Task: estimate the r²SCAN result for Na at the B position in zinc-blende boron phosphide (charge state +1, 1 unpaired electron, off-center Na) (remark: rough, as its spin state depends on the k-points; rough, as an atom is too loosely held to be harmonic; its structure depends on the supercell's size).
Answer: stretching force constant between Na and P (the 2 nearest P among the neighbors of Na and of its starting site) 8.6 eV/Å², stretching force constant between Na and P (the 3rd nearest P among the neighbors of Na and of its starting site) 8.2 eV/Å² and stretching force constant between Na and P (the 4th nearest P among the neighbors of Na and of its starting site) 2.6 eV/Å²